r2SCAN gives Li2Al2Si3O10·2H2O (Fdd2) a √⟨u_a²⟩ of H at 298 K of 0.201 angstrom, a root-mean-square displacement of hydrogen atoms along b at 298 K of 0.217 angstrom, a root-mean-square displacement of hydrogen along the c axis at 298 K of 0.227 angstrom, a √⟨u_a²⟩ of Si at 298 K of 0.084 angstrom, a root-mean-square displacement of silicon atoms along b at 298 K of 0.085 angstrom and a root-mean-square displacement of silicon along the c axis at 298 K of 0.081 angstrom.

r2SCAN gives CsIO4 (Pnma, no. 62) a √⟨u_a²⟩ of O at 298 K of 0.231 angstrom, a root-mean-square displacement of oxygen atoms along b at 298 K of 0.236 angstrom and a root-mean-square displacement of oxygen along the c axis at 298 K of 0.224 angstrom.